r²SCAN run on FeCo7 (space group Fmmm) finished: wavelength (dip in reflectance) = 440 nm, reflectance (dip in reflectance) = 53 %
r²SCAN run on CaY3Zn2 (space group P4/mmm) finished: wavelength (dip in reflectance) = 420 nm, reflectance (dip in reflectance) = 41 %
r²SCAN run on Au2Zn2Ga (space group Pmmn) finished: wavelength (dip in reflectance) = 450 nm, reflectance (dip in reflectance) = 62 %
r²SCAN run on Ca2PtGa10 (space group I4/mmm) finished: wavelength (dip in reflectance) = 730 nm, reflectance (dip in reflectance) = 53 %
r²SCAN run on Cu6AuZn5 (space group Immm) finished: wavelength (dip in reflectance) = 480 nm, reflectance (dip in reflectance) = 45 %
r²SCAN run on YV2Ir2 (space group I4/mmm) finished: wavelength (dip in reflectance) = 440 nm, reflectance (dip in reflectance) = 39 %
r²SCAN run on Zr2RuAu (space group P4/mmm) finished: wavelength (dip in reflectance) = 440 nm, reflectance (dip in reflectance) = 42 %
r²SCAN run on Pr2Pd2Pb (space group P4/mbm) finished: wavelength (dip in reflectance) = 560 nm, reflectance (dip in reflectance) = 45 %
r²SCAN run on ScRu5Ga4 (space group P4/mmm) finished: wavelength (dip in reflectance) = 620 nm, reflectance (dip in reflectance) = 33 %
r²SCAN run on Ti3Ge (space group Pm-3m) finished: wavelength (dip in reflectance) = 670 nm, reflectance (dip in reflectance) = 46 %
r²SCAN run on La6InGa5 (space group Immm) finished: wavelength (dip in reflectance) = 630 nm, reflectance (dip in reflectance) = 58 %
r2SCAN+rVV10 run on ScTe4 (space group P4/mcc) finished: wavelength (dip in reflectance) = 660 nm, reflectance (dip in reflectance) = 42 %
r²SCAN run on Zr2SiP3 (space group P-4m2) finished: wavelength (dip in reflectance) = 720 nm, reflectance (dip in reflectance) = 44 %
r²SCAN run on Sc4C2TeS (space group P-6m2) finished: wavelength (dip in reflectance) = 400 nm, reflectance (dip in reflectance) = 30 %
r²SCAN run on Y2MgIr4Ge3 (space group P-4m2) finished: wavelength (dip in reflectance) = 570 nm, reflectance (dip in reflectance) = 45 %
r²SCAN run on Ti2TaPb (space group P4/mmm) finished: wavelength (dip in reflectance) = 620 nm, reflectance (dip in reflectance) = 48 %